CuIn₃P₂Te₂ [P4̄m2, tetragonal], H at an interstitial site (Hᵢ), in the growth that favours it most by r2SCAN+rVV10 with HSE06 band edges => formation energy in the +1 charge state with the Fermi level at the valence band maximum 1.31 eV, formation energy in the -1 charge state with the Fermi level at the valence band maximum 2.32 eV
Cs6GaSb3 [P21/m], (10-1) surface, ending in Cs over Cs and Ga, from the bulk band edges by HSE06 => E_vac − E_CBM 1.3 eV